crystal  space group  case  functional  result
rhombohedral Rh3In2S2 (rhodium indium sulfide)  R-3m  neutral V_In defect, 3b position, fractional coordinates (0, 0, 0.5), indium-rich conditions  r2SCAN  unrelaxed formation energy 2.93 eV; change of net moment 0.0 μB
cubic Ir-Sn compound IrSn2  Fm-3m  neutral V_Ir defect, Ir-rich conditions  r2SCAN  unrelaxed formation energy 1.56 eV; change of net moment 0.0 μB
tetragonal Zn2TiO4  -  neutral V_Ti defect, Ti-rich conditions  r2SCAN  unrelaxed formation energy 16.08 eV; change of net moment 2 μB
MAX-phase Mo2GaC  -  neutral V_C defect, C-rich conditions  r2SCAN  unrelaxed formation energy 0.41 eV; change of net moment 0.0 μB
β-GaSe  P63/mmc  neutral Ga vacancy, Ga-rich  r²SCAN+rVV10  unrelaxed formation energy 3.72 eV
Ti2Ge3Si  Pmma  neutral Si vacancy, Si-rich  r2SCAN  unrelaxed formation energy 0.80 eV; change of net moment 0.0 μB
monoclinic La2GaN3 (lanthanum gallium nitride)  C2/c  neutral V_Ga defect, Ga-rich conditions  r2SCAN  unrelaxed formation energy 6.73 eV; change of net moment 1 μB
orthorhombic NdGaO3 (neodymium gallium oxide)  Pnma  neutral V_Nd defect, Nd-rich conditions  r2SCAN  unrelaxed formation energy 15.03 eV; change of net moment without 4f moments 1 μB
orthorhombic Ca(N3)2  Fddd  neutral V_N defect, Wyckoff position 32h (0.03, 0.31, 1.0), in the N-rich limit  r2SCAN  unrelaxed formation energy 0.88 eV; change of net moment 1 μB
orthorhombic Ti-V-Ru compound TiV2Ru  Immm  neutral Vac_Ru defect, Ru-rich conditions  r2SCAN  unrelaxed formation energy 4.06 eV; change of net moment 0.0 μB
orthorhombic CuAsSe  Pbcn  neutral V_Cu defect, 8d site (0.17, 0.48, 0.31), Cu-rich conditions  r2SCAN  unrelaxed formation energy 0.07 eV
orthorhombic Ti3SiN  Cmcm  neutral V_Ti defect, Ti-rich chemical potential, lattice site 4c, frac. coords. [0, 0.05, 0.25]  r2SCAN  unrelaxed formation energy 4.07 eV; change of net moment 0.0 μB